Computed values

## Sc₅FePo₆ [P3̄1m, no. 162]
WC results
remark: not the ground state
electronic density of states near the Fermi level (within about 0.4 eV): 0.866 states/eV per atom
degree of spin polarisation around EF: -21.94 %
highest spin moment of any atom: 2.718 μB

## ScZr2Zn6 [P6/mmm]
PET-OMat-S (machine-learned potential) results
formation energy per atom: -0.32 eV/atom

## Pd₇Sb [Fm3̄m, no. 225]
SOGGA results
formation energy per atom: -0.26 eV/atom

## InB₄P₄Sb [I4̄, no. 82]
PET-OMat-S (machine-learned potential) results
average volume per atom: 15.2 Å³ per atom

## Ti₃Al [I4/mmm, no. 139], using the Ti₃In cell parameters
GGA-PBEsol results
remark: doubtful
c-axis unscreened plasma energy: 2.058 eV
out-of-plane (c-axis) ρλ product: 28.31 10⁻¹⁶ Ω m²

## V₆PdSi [Pm3̄, no. 200]
GGA-PBEsol results
remark: without LO-TO splitting
maximum zone-center phonon frequency (no LO-TO splitting): 332 cm^-1

## Mg2Pd2Zn [Immm]
PET-OMat-S (machine-learned potential) results
average volume per atom: 17.6 Å³ per atom

## TaSbO5 [P4/n]
GGA-PBEsol results
static dielectric constant κ: 24.5